amorphous InGaZnO4 (cooled at 270 K/ps), O atom (neighbours Ga at 1.88 Å (which has 4 O), Zn at 2.11 Å (5 O), In at 2.19 Å (5 O), In at 2.19 Å (4 O); 4.16 Å from the defect) at an O vacancy holding one H (charge 0; as H on metal; the missing O was bonded to 2 In and 1 Zn; nearest metals In at 2.0 Å, Zn at 2.1 Å, In at 2.6 Å, Ga at 3.2 Å and Ga at 3.3 Å) by DFT (r2SCAN) (remark: a learned potential made the glass; it may ionize in a larger cell; this form is never the stable one in HSE06) -> integrated s spin density within the atom's PAW sphere 0.009 electrons, on-site p spin magnetisation within the PAW radius 0.044 electrons